Calculated properties

crystal; case; method; W restoring force (t = 17.16 fs) [eV/Å]; W restoring force (t = 37.05 fs) [eV/Å]; W restoring force (t = 60.09 fs) [eV/Å]; W restoring force (t = 82.45 fs) [eV/Å]; W restoring force (t = 114.15 fs) [eV/Å]; W restoring force (t = 150.06 fs) [eV/Å]
clean W(100) surface; recoil ejection of W from the surface, W PKA (outermost, 9 W–W bonds to the surface), E_PKA = 8.911 eV at 0° to the outward normal, 0.80 nm² cell, 0 K, 1 trajectory; r2SCAN molecular dynamics; 3.30; 3.41; 2.74; 2.21; 1.67; 1.25